Calculated properties

crystal	space group	system	functional	N(E) within ~0.4 eV of E$_F$ [states/eV per atom]
beta-tungsten	-	substitutional Zn (12-fold site), 1 out of 32	SG4	0.448
Ba$_5$InGa$_2$	I4/mcm, tetragonal	neutral O interstitial defect, 32 atoms/cell	r²SCAN+SOC	0.933
TaMoN	P4/nmm	Au substituting for Mo, 1 in 8	r²SCAN+SOC	0.349
NbAu$_2$	I4/mmm, tetragonal	neutral antisite Au on the Nb sublattice, 27 atoms/cell	LDA	0.687